Computed values

compound, symmetry, case, functional, remark, result
orthorhombic Y6GeS4, "Cmcm, #63", -, r2SCAN+rVV10, -, volume per atom 23 A^3/atom
(111) cubic Co8N surface, "Fm-3m, #225", -, r2SCAN, -, work function Φ 5.2 eV
(012) orthorhombic TaRhP surface, "Pnma, #62", -, r2SCAN, -, surface energy γ 1.9 J/m2
(0001) hexagonal CaNi2Si surface, "P63/mmc, #194", no spin, r2SCAN, -, surface energy γ 1.2 J/m2
rhombohedral AlGeTe, "R-3m, #166", -, DD-r2SCANH with spin-orbit coupling, -, theoretical band gap E_g 1.4 eV
(121) orthorhombic Sr2Rh2Zn surface, "Immm, #71", -, r2SCAN, -, surface energy γ 0.9 J/m2
tetragonal Cd2SiS4, "I-4, #82", -, r2SCAN+rVV10, -, volume per atom 23 A^3/atom
triclinic CuNi2O4, "P-1, #2", -, r2SCAN, -, total magnetic moment per atom 0.1 μB per atom
cubic Cu7Ge, "Fm-3m, #225", -, r2SCAN, -, total magnetic moment per atom 0.0 μB per atom
tetragonal Fe2Co2Al, "I4/mmm, #139", -, r2SCAN, -, shear modulus 109 GPa; Young's modulus 276 GPa
orthorhombic ordered Mg0.75Cd0.25O, "Pmn21, #31", -, HSE06, -, enthalpy of formation -2.3 eV/atom
DyPd5Ge, P4/mmm, "(112) surface, sites: 2", "RPA, on RPBE's structures", -, adsorption energy ΔE_ads of H at the random-phase approximation (RPA) level -0.85 eV; CO adsorption energy E_ads calculated within the random-phase approximation (RPA) -1.41 eV; adsorption energy difference (H minus CO) in the random phase approximation 0.56 eV
Tl7CuSn8P8S32, P1, -, HSEsol, -, volume per atom 25 A^3/atom
tetragonal CsCd4As3, "P4/mmm, #123", -, "an optimally tuned hybrid (PBE-based, with a spin-orbit correction)", -, theoretical energy difference ΔE_g between the smallest direct and fundamental band gaps using the optimally tuned (OT) hybrid 0.00 eV
NaTa4O8, Cm, -, r2SCAN, -, density 9.22 g cm⁻³; energy above the convex hull of competing phases -10 meV atom⁻¹; energy of cohesion 7.12 eV/atom; N(E_F) 0.12 per eV per atom
(0001) rhombohedral Hf5Sn2C3 surface, "R-3m, #166", -, r2SCAN, -, F adsorption energy (r2SCAN) -3.256 eV
D024 ZrPd3, "P63/mmc, #194", no spin, r2SCAN, -, theoretical band gap E_g 0.0 eV
Ti5Ga4, P63/mcm, -, r2SCAN, the magnetic order is undecided, total magnetic moment per atom 0.3 μB per atom
(001) orthorhombic Hf3Pd3Al2 surface, "Cmcm, #63", -, r2SCAN, -, work function Φ 4.2 eV
(116) tetragonal Ni5GaAl2 surface, "I4/mmm, #139", no spin, r2SCAN, -, work function Φ 4.7 eV
(130) orthorhombic Cs2PdAs2 surface, "Cmcm, #63", -, r2SCAN, may be polar, surface energy γ 0.3 J/m2
orthorhombic Sc11Ga20NbO48, "F222, #22", -, r2SCAN, the magnetic order is undecided, maximum magnetic moment on an individual atom 1.13 Bohr magnetons; saturation magnetization 0.03 T; energy by which FM order is favored over the best competing order 0.0 meV per magnetic atom
orthorhombic V5Co, "Cmmm, #65", -, r2SCAN, -, enthalpy of formation -0.1 eV/atom
(102) tetragonal TlCu16B15Se32 surface, "I-4, #82", -, r2SCAN, may be polar, surface energy γ 0.3 J/m2
(100) tetragonal Li2ZnSnO4 surface, "I-4m2, #119", -, "PET-MAD, on structures that it relaxed and DFT didn't", "on (100), N next to Sn, H to O", MLIP energy of adjacent coadsorbed NH3 fragments (MLIP-relaxed structures) -0.58 eV
Zr54Os17, Immm, -, r2SCAN, -, volume per atom 21 A^3/atom
monoclinic Ag2Ga2Se3S, "C2, #5", -, HSE06, -, theoretical band gap E_g 1.6 eV
orthorhombic Sr3Pt2Ga, "Pnma, #62", -, r2SCAN, -, enthalpy of formation -0.8 eV/atom
(100) orthorhombic Be2AsN3 surface, "Cmc21, #36", -, r2SCAN, -, surface energy γ 1.6 J/m2
tetragonal Ta63MoN64, "I4/mmm, #139", -, r2SCAN, -, density 14.96 g cm⁻³; energy above the convex hull of competing phases 367 meV atom⁻¹; energy of cohesion 7.33 eV/atom; N(E_F) 0.27 per eV per atom
trigonal Si3Te2Se, "P-3m1, #164", -, r2SCAN+rVV10, -, enthalpy of formation 0.2 eV/atom
rhombohedral Mg2NiZn3, "R-3m, #166", -, r2SCAN+rVV10, -, shear modulus 64 GPa; Young's modulus 157 GPa